Computed values

With r2SCAN+rVV10, we obtain for a freestanding (100) film of orthorhombic TiO₂ (brookite, space group Pbca) with a thickness of 6 cation layers (NH₃ adsorbed on both surfaces at 1 per 28 Å² each, indexed to lattice parameters 9.2, 5.4 and 5.1 Å) (remark: not checked against measurements) an in-plane surface stress τ in the direction of the 5.12 Å cell vector (positive in tension) of -3.51 N/m, a surface stress perpendicular to the 5.12 Å cell edge (tensile positive) of -1.72 N/m and an absolute in-plane shear surface stress parallel to the 5.12 Å cell edge of 0.00 N/m.
With r2SCAN+rVV10, we obtain for the 6-cation-layer α-Al₂O₃(112̄0) slab (corundum, R3̄c) in vacuum (H₂O adsorbed on both surfaces at 5 per 36 Å² each, indexed to lattice parameters 4.8, 4.8 and 13.0 Å) (remark: not checked against measurements) an in-plane surface stress τ in the direction of the 5.12 Å cell vector (positive in tension) of -4.41 N/m, a surface stress perpendicular to the 5.12 Å cell edge (tensile positive) of -1.83 N/m and an absolute in-plane shear surface stress parallel to the 5.12 Å cell edge of 0.22 N/m.